First-principles data

TlAgTeO$_{3}$ in Iba2
functional: r2SCAN+rVV10
electron effective mass along c: 0.62 m₀
electron effective mass m$_{e}$* along the a direction: 0.63 m₀
electron effective mass along [010]: 0.79 m₀

FrS$_{2}$AtO$_{8}$ in C2/m
functional: r2SCAN meta-GGA
electron effective mass along [010]: 0.34 m₀
effective mass of electrons at an angle of 13° to the normal of the ab plane: 4.1 m₀
effective mass m$_{n}$* for electrons 13° away from the a axis: 12 m₀

Zr$_{2}$Pt$_{3}$Au$_{3}$ in R32
functional: r2SCAN meta-GGA
average interband contribution to Im(ε) in the 800–2500 nm range: 29

MgAu$_{8}$Al$_{2}$ in C2/m
functional: r2SCAN meta-GGA
remark: metallic, and in good metals electrons carry most of the heat
K/μ: 4.89
v$_{l}$: 3.32 km s⁻¹
shear wave velocity: 1.33 km s⁻¹
Debye-averaged speed of sound: 1.51 km s⁻¹
θ$_{Debye}$: 175 K
glass limit of κ$_{lat}$: 0.51 W/(m K)